Computed values

Task: estimate the DD-RSH-CAM result for Mo substituting for Ga in tetragonal ordered Ga0.5Al0.5Sb (#115) (ordered alloy).
Answer: r_min(Mo–Sb), charge state q = +1 2.67 Å, distance of the Mo atom from the lattice site, charge +1 0.07 Å, r_min(Mo–Sb), charge state q = 0 2.70 Å, distance of the Mo atom from the lattice site, charge 0 0.15 Å, r_min(Mo–Sb), charge state q = -1 2.72 Å and distance of the Mo atom from the lattice site, charge -1 0.05 Å